- UGeN in Cmcm: GGA-PBE E_form -0.93 eV per atom
- Pd2CdCuO4 in No. 131: r²SCAN E_form -0.78 eV per atom
- CuGeI3 in P3m1: r²SCAN+D4 E_form -0.22 eV per atom
- Al3Ni3Si4 in No. 229: GGA-PBE E_form -0.37 eV per atom
- Fe3Li5F12 in No. 1: r²SCAN+U E_form -2.86 eV per atom
- Mo2SrO7 in No. 72: r²SCAN E_form -2.42 eV per atom
- TlSrLi in No. 189: r²SCAN E_form -0.32 eV per atom
- Cd3MnSe4 in I-42m: r²SCAN E_form -0.80 eV per atom